According to r²SCAN, MnZn2H5 (Imm2) has a magnitude of e²qQ/h at the Zn site of 28.1 MHz and a position of the highest-frequency peak in the zinc NQR spectrum of 7.71 MHz.
According to r2SCAN+rVV10, Na2AuSb (Cmcm) has a magnitude of e²qQ/h at the Sb site of 185 MHz and a position of the highest-frequency peak in the antimony NQR spectrum of 54.6 MHz.
At the r²SCAN level, Ta5GaGe2 (I4/mcm) shows a magnitude of e²qQ/h at the Ge site of 43.0 MHz and a position of the highest-frequency peak in the germanium NQR spectrum of 7.09 MHz.
At the r²SCAN level, Sr3Pt4Ga4 (I-43m) shows a magnitude of e²qQ/h at the Ga site of 44.3 MHz and a position of the highest-frequency peak in the gallium NQR spectrum of 22.1 MHz.